First-principles data

compound, system, theory, remark, result
amorphous InGaZnO4 quenched at 270 K/ps, "O atom (bonded to 3 Ga and 1 Zn; to 2 Ga and 1 Zn without the defect; 2.48 Å from the defect) at interstitial H (charge -1; as H on metal; nearest metals Ga at 1.7 Å, In at 2.0 Å, In at 2.7 Å, Ga at 3.1 Å and Ga at 3.1 Å)", r²SCAN, "such values missed their lab check; a learned potential made the glass; usually not the lowest form at this charge; the sign means little, as η is near 1", ¹⁷O quadrupole coupling constant (C_Q) 3.62 MHz; asymmetry parameter η of the electric field gradient tensor 0.97
amorphous phase of In-Ga-Zn-O with 3:1:1 cation stoichiometry, "O atom (bonded to 3 In; 3.91 Å from the defect) at interstitial H (charge -1; as a hydroxyl; nearest metals In at 2.4 Å, In at 2.5 Å, In at 2.9 Å, Ga at 2.9 Å and Ga at 3.3 Å)", HSE06 on r2SCAN geometries, "such values missed their lab check; a learned potential made the glass; metals trap two of the electrons, and in HSE06 such forms are almost never as stable as charge +1", ¹⁷O quadrupole coupling constant (C_Q) 4.38 MHz
amorphous phase of In-Ga-Zn-O with 4:1:1 cation stoichiometry, "O atom (bonded to 2 In, 1 Ga and 1 Zn at 1.85 to 2.43 Å), defect-free, quenched sample 3", r2SCAN with semicore states, such values missed their lab check; a learned potential made the glass, ¹⁷O quadrupole coupling constant (C_Q) 3.46 MHz
amorphous phase of In-Ga-Zn-O with 1:4:1 cation stoichiometry, "O atom (bonded to 3 Ga; 3.65 Å from the defect) at interstitial H (charge -1; as a hydroxyl; nearest metals Ga at 2.4 Å, Ga at 2.4 Å, Ga at 2.4 Å, Ga at 2.5 Å and Ga at 2.8 Å)", r²SCAN, "such values missed their lab check; a learned potential made the glass; it may ionize in a larger cell; metals trap two of the electrons, and in HSE06 such forms are almost never as stable as charge +1", ¹⁷O quadrupole coupling constant (C_Q) 3.69 MHz; asymmetry parameter η of the electric field gradient tensor 0.43
amorphous phase of In-Ga-Zn-O with 3:1:2 cation stoichiometry, "O atom (bonded to 1 In, 1 Ga and 1 Zn; 1.62 Å from the defect) at an O vacancy holding two H (charge +2; as one H on metal and a hydroxyl; the missing O was bonded to 2 In, 1 Ga and 1 Zn; nearest metals In at 2.0 Å, In at 2.2 Å, Ga at 2.2 Å, Zn at 2.9 Å and Ga at 3.4 Å)", LAK on r2SCAN geometries, such values missed their lab check; a learned potential made the glass, ¹⁷O quadrupole coupling constant (C_Q) 3.10 MHz
amorphous phase of In-Ga-Zn-O with 2:1:1 cation stoichiometry, "O atom (of a hydroxyl; neighbours In at 2.13 Å (which has 5 O), In at 2.27 Å (6 O); H at 0.969 Å; 0.97 Å from the defect) at interstitial H (charge -1; as a hydroxyl; nearest metals In at 2.6 Å, In at 2.7 Å, Zn at 2.8 Å, Ga at 2.8 Å and Zn at 3.2 Å)", r²SCAN, "such values missed their lab check; a learned potential made the glass; it may ionize in a larger cell; metals trap two of the electrons, and in HSE06 such forms are almost never as stable as charge +1; the sign means little, as η is near 1", ¹⁷O quadrupole coupling constant (C_Q) 7.01 MHz; asymmetry parameter η of the electric field gradient tensor 0.86
amorphous phase of In-Ga-Zn-O with 2:3:1 cation stoichiometry, "O atom (bonded to 1 In and 2 Ga; 2.75 Å from the defect) at interstitial H (charge -1; as a hydroxyl; nearest metals Ga at 2.5 Å, Ga at 2.6 Å, Ga at 2.6 Å, In at 2.9 Å and In at 2.9 Å)", HSE06 on r2SCAN geometries, "such values missed their lab check; a learned potential made the glass; it may ionize in a larger cell; metals trap two of the electrons, and in HSE06 such forms are almost never as stable as charge +1", ¹⁷O quadrupole coupling constant (C_Q) 5.25 MHz
a-In-Zn-O (cation ratio In:Zn = 1:1), "O atom (bonded to 3 In and 1 Zn; 3.53 Å from the defect) at an O vacancy (charge 0; the missing O was bonded to 4 In; nearest metals In at 1.7 Å, In at 2.2 Å, In at 2.3 Å, In at 2.6 Å and Zn at 3.1 Å)", r²SCAN, such values missed their lab check; a learned potential made the glass; includes a lasting rearrangement of the glass, ¹⁷O quadrupole coupling constant (C_Q) -2.22 MHz; asymmetry parameter η of the electric field gradient tensor 0.09